- α-cristobalite SiO₂(101) surface with 4.9 single silanol groups per nm², band of the Si-O stretch of OH bonded to Si (mixed with the motion of the slab's own bonds; bend of OH bonded to Si; the higher in wavenumber of 2 such; 5 modes per cell) at the reacting site before the step Sn-O-H* + HfCl4 → Sn-O-HfCl3* + HCl (earlier: SnCl4 binds at O-H and loses Cl as HCl, then H2O replaces the grafted group's Cl with OH, releasing HCl (three times)), simulation cell of 1.6 nm²: PBEsol average length of the stretching bonds 1.627 Å